Computed values

NiPt6Ge [Fmmm] by r2SCAN -> nickel 3d occupation number per atom 8.7, occupied Ni 3d band centre relative to E_F -1.92 eV, platinum 5d occupation number per atom 9.0, occupied Pt 5d band centre relative to E_F -3.33 eV, germanium 4s occupation number per atom 1.4, occupied Ge 4s band centre relative to E_F -9.98 eV
PdPtZn4 [C2/m] by r2SCAN -> unscreened plasma energy of the conduction electrons 7.65 eV, lowest of the three principal unscreened plasma energies 6.03 eV, energy of the lowest-lying plasmon 14.18 eV, negative of the ratio of the real to the imaginary part of the permittivity at 633 nm 1.2, solar-weighted absorptance of an optically thick sample 29 %, T_vis of a 10 nm film 41 %
AuSeCl7 [P21/c] by r2SCAN+rVV10 -> E_f -0.5 eV/atom
HfCrCo4 [F-43m] by r2SCAN -> average atomic basin volume of hafnium from Bader analysis 13.2 Å^3, average atomic basin volume of chromium from Bader analysis 12.4 Å^3, average atomic basin volume of cobalt from Bader analysis 13.0 Å^3
VFe6Si [P4/mmm] by r2SCAN -> mean Bader effective charge Q_B of V 0.92 e, mean Bader effective charge Q_B of Fe -0.11 e, mean Bader effective charge Q_B of Si -0.26 e
CaZnO2 [Pnma] by r2SCAN -> magnitude of C_Q(Zn) 17.7 MHz, highest pure quadrupole resonance frequency of zinc 4.87 MHz
RbGeVBr6 [P312] by r2SCAN+U+rVV10 -> nearest-neighbour V–Br distance 2.56 Å, nearest-neighbour Ge–Br distance 2.77 Å, nearest-neighbour Rb–Br distance 3.36 Å
La6AgZn3 [P21/m] by r2SCAN -> La 5d projected DOS at the Fermi level (states/eV per La atom) 1.18, La 4f projected DOS at the Fermi level (states/eV per La atom) 0.13, Ag 4d projected DOS at the Fermi level (states/eV per Ag atom) 0.10, Zn 3d projected DOS at the Fermi level (states/eV per Zn atom) 0.016
Y2Ir3AuGa4 [P-4m2] by r2SCAN -> reflection dip wavelength λ_dip 560 nm, reflectivity at the bottom of the spectral dip 50 %
YRhGa [Pnma] by r2SCAN -> Drude plasma frequency 2.96 eV, root-mean-square Fermi velocity 3.01 ×10⁵ m/s, ρλ 18.3 ×10⁻¹⁶ Ω m², minimum unscreened plasma frequency 2.53 eV, largest principal plasma frequency 3.27 eV, product of bulk resistivity and mean free path (ρ_0λ) along the optimal axis 15.6 ×10⁻¹⁶ Ω m²
C17H15BrOS [P2_1] by r2SCAN+rVV10 -> principal EFG component V_zz at the O site 14.5 ×10²¹ V/m², O quadrupolar asymmetry parameter η_Q 0.35, magnitude of C_Q(O) 8.95 MHz, highest pure quadrupole resonance frequency of oxygen 2.62 MHz, principal EFG component V_zz at the S site -27.7 ×10²¹ V/m², S quadrupolar asymmetry parameter η_Q 0.62
Na3Sc3CrTe8 [R-3m] by r2SCAN+rVV10 -> absolute value of the spin moment μ_S at the Cr site (SOC included) 3.16 μ_B, total spin magnetization with SOC 2.83 μB per formula unit